Relaxed structures from a DFT study of perovskite BaTiO3 with 1 Bi for Ba and 1 Na for Ba in 8 formula units; lowest arrangement found, stress-free

They can include metastable forms, forms that only their symmetry keeps from distorting, and reference structures, such as a clean host or a free molecule. Many lattices were held, and may come from another functional. Learned potentials proposed many of the starting structures, and made any amorphous part.

A crystal, started in the perovskite structure (Ba6BiNaTi8O24), loosely relaxed in PBEsol with the lattice free:
{"group": "Cm", "cell": {"a": 11.118, "b": 11.117, "c": 8.145, "beta": 90.08}, "sites": [["Ba", "2a", 0.0002, 0.5, 0.4853], ["Ba", "2a", 0.0002, 0, 0.4833], ["Ba", "4b", 0.25, 0.25, 0.4898], ["Ba", "4b", 0.2507, 0.25, 0.9997], ["Bi", "2a", 0.0014, 0.5, 0.9353], ["Na", "2a", 0.0033, 0, 0.0061], ["O", "2a", 0.2474, 0.5, 0.0078], ["O", "2a", 0.2492, 0.5, 0.5184], ["O", "2a", 0.2501, 0, 0.0081], ["O", "2a", 0.2506, 0, 0.5184], ["O", "4b", 0.0002, 0.2513, 0.0079], ["O", "4b", 0.1189, 0.3809, 0.7693], ["O", "4b", 0.1241, 0.1256, 0.2556], ["O", "4b", 0.125, 0.3734, 0.2573], ["O", "4b", 0.1274, 0.1275, 0.7561], ["O", "4b", 0.3723, 0.1263, 0.257], ["O", "4b", 0.3725, 0.3726, 0.7565], ["O", "4b", 0.3731, 0.3748, 0.2553], ["O", "4b", 0.3809, 0.119, 0.7698], ["O", "4b", 0.4996, 0.2493, 0.5184], ["Ti", "2a", 0.2436, 0, 0.7413], ["Ti", "2a", 0.2517, 0.5, 0.2296], ["Ti", "2a", 0.2521, 0, 0.2296], ["Ti", "2a", 0.2576, 0.5, 0.7412], ["Ti", "4b", 0.0003, 0.243, 0.7413], ["Ti", "4b", 0.0019, 0.2505, 0.2296]]}

A crystal, started in the perovskite structure (Ba6BiNaTi8O24), loosely relaxed in PBEsol with the lattice free:
{"group": "Pmm2", "cell": {"a": 7.843, "b": 7.854, "c": 8.174}, "sites": [["Ba", "1a", 0, 0, 0.0138], ["Ba", "1a", 0, 0, 0.5], ["Ba", "1b", 0, 0.5, 0.0165], ["Ba", "1b", 0, 0.5, 0.4983], ["Ba", "1c", 0.5, 0, 0.0136], ["Ba", "1d", 0.5, 0.5, 0.0125], ["Bi", "1c", 0.5, 0, 0.5643], ["Na", "1d", 0.5, 0.5, 0.5206], ["O", "2e", 0.2492, 0, 0.2448], ["O", "2e", 0.261, 0, 0.7303], ["O", "2f", 0.2491, 0.5, 0.2451], ["O", "2f", 0.2555, 0.5, 0.7432], ["O", "2g", 0, 0.2479, 0.7413], ["O", "2g", 0, 0.2503, 0.2497], ["O", "2h", 0.5, 0.2365, 0.7335], ["O", "2h", 0.5, 0.2509, 0.2384], ["O", "4i", 0.2505, 0.2492, 0.9816], ["O", "4i", 0.2549, 0.2493, 0.493], ["Ti", "4i", 0.2476, 0.2566, 0.7602], ["Ti", "4i", 0.2569, 0.2501, 0.2728]]}

A crystal, started in the perovskite structure (Ba6BiNaTi8O24), relaxed in PBEsol with the lattice free:
{"group": "Cm", "cell": {"a": 11.107, "b": 11.108, "c": 8.168, "beta": 90.07}, "sites": [["Ba", "2a", 0.4994, 0.5, 0.9975], ["Ba", "2a", 0.4998, 0, 0.5145], ["Ba", "4b", 0.2494, 0.25, 0.001], ["Ba", "4b", 0.2498, 0.25, 0.5117], ["Bi", "2a", 0.4989, 0, 0.07], ["Na", "2a", 0.499, 0.5, 0.5537], ["O", "2a", 0.2472, 0.5, 0.9895], ["O", "2a", 0.249, 0, 0.4862], ["O", "2a", 0.2513, 0.5, 0.4861], ["O", "2a", 0.2541, 0, 0.9896], ["O", "4b", 0.0002, 0.2488, 0.4862], ["O", "4b", 0.1191, 0.3809, 0.236], ["O", "4b", 0.1261, 0.1247, 0.7489], ["O", "4b", 0.1275, 0.3736, 0.7393], ["O", "4b", 0.128, 0.1281, 0.2409], ["O", "4b", 0.3718, 0.3719, 0.2411], ["O", "4b", 0.3746, 0.1266, 0.7391], ["O", "4b", 0.3763, 0.375, 0.7484], ["O", "4b", 0.3808, 0.1191, 0.2362], ["O", "4b", 0.4999, 0.2466, 0.9896], ["Ti", "2a", 0.2419, 0, 0.2675], ["Ti", "2a", 0.2469, 0.5, 0.7661], ["Ti", "2a", 0.2491, 0, 0.7658], ["Ti", "2a", 0.2573, 0.5, 0.2675], ["Ti", "4b", 0.498, 0.2487, 0.766], ["Ti", "4b", 0.4998, 0.2577, 0.2675]]}

A crystal, started in the perovskite structure (Ba6BiNaTi8O24), relaxed in r2SCAN+rVV10 with the lattice free:
{"group": "Cm", "cell": {"a": 11.132, "b": 11.132, "c": 8.208, "beta": 90.05}, "sites": [["Ba", "2a", 0.4995, 0.5, 0.9976], ["Ba", "2a", 0.4998, 0, 0.5147], ["Ba", "4b", 0.2495, 0.25, 0.0006], ["Ba", "4b", 0.2499, 0.25, 0.5109], ["Bi", "2a", 0.4992, 0, 0.0721], ["Na", "2a", 0.4999, 0.5, 0.5581], ["O", "2a", 0.247, 0.5, 0.9885], ["O", "2a", 0.2482, 0, 0.4851], ["O", "2a", 0.2519, 0.5, 0.4851], ["O", "2a", 0.2536, 0, 0.9887], ["O", "4b", 0.0001, 0.2482, 0.4851], ["O", "4b", 0.1188, 0.3812, 0.236], ["O", "4b", 0.1255, 0.1244, 0.7482], ["O", "4b", 0.1273, 0.3736, 0.7396], ["O", "4b", 0.1279, 0.1279, 0.2411], ["O", "4b", 0.3719, 0.372, 0.2411], ["O", "4b", 0.3743, 0.1266, 0.7395], ["O", "4b", 0.3763, 0.3753, 0.7479], ["O", "4b", 0.381, 0.1189, 0.2361], ["O", "4b", 0.4999, 0.2467, 0.9886], ["Ti", "2a", 0.2415, 0, 0.2681], ["Ti", "2a", 0.2473, 0.5, 0.7665], ["Ti", "2a", 0.2495, 0, 0.7664], ["Ti", "2a", 0.2579, 0.5, 0.2681], ["Ti", "4b", 0.4984, 0.2488, 0.7664], ["Ti", "4b", 0.4998, 0.2582, 0.2681]]}

A crystal, started in the perovskite structure (Ba6BiNaTi8O24), relaxed in LDA with the lattice free:
{"group": "P4mm", "cell": {"a": 7.804, "c": 7.996}, "sites": [["Ba", "1a", 0, 0, 0.487], ["Ba", "1b", 0.5, 0.5, 0.0025], ["Ba", "2c", 0, 0.5, 0.0001], ["Ba", "2c", 0, 0.5, 0.4911], ["Bi", "1a", 0, 0, 0.9358], ["Na", "1b", 0.5, 0.5, 0.4476], ["O", "4d", 0.2471, 0.2471, 0.0074], ["O", "4d", 0.2502, 0.2502, 0.5103], ["O", "4e", 0, 0.2381, 0.7635], ["O", "4e", 0, 0.253, 0.2588], ["O", "4f", 0.2437, 0.5, 0.7575], ["O", "4f", 0.2508, 0.5, 0.2521], ["Ti", "4d", 0.2492, 0.2492, 0.2374], ["Ti", "4d", 0.2572, 0.2572, 0.7349]]}
